Calculated properties

## triclinic Hg2Mo2O7 (P-1)
Boltzmann equation in r²SCAN results
off-diagonal share of the lattice thermal conductivity at room temperature from r2SCAN Boltzmann transport: 16.90 %
κL anisotropy (max/min) at room temperature from the r²SCAN phonon BTE: 3.08
smallest principal value of the lattice thermal conductivity tensor at room temperature from the Boltzmann transport equation with r²SCAN: 1.11 W m-1 K-1
mean relative phonon linewidth at room temperature (r2SCAN): 3.0 %
average lattice thermal conductivity at room temperature (r2SCAN): 2.1 W m-1 K-1